Calculated properties

Compound & System & Theory & Result \\
\hline
t-Hf₀.₅Zr₀.₅O₂ (P42/nmc) & in-plane cell vectors of the polar phase's (011) plane scaled by +1% biaxial strain, own orientation of lowest energy, one special quasi-random Hf₁₆Zr₁₆O₆₄ cell & r2SCAN+rVV10 & mean Born effective charge of Hf 5.28 e; mean Born effective charge of Zr 5.37 e; mean Born effective charge of O -2.66 e \\
t-HfO₂ (P42/nmc) & 0% biaxial strain relative to the polar phase's (111) plane, lowest-energy orientation for this phase & r2SCAN+rVV10 & mean Born effective charge of Hf 5.27 e; mean Born effective charge of O -2.64 e \\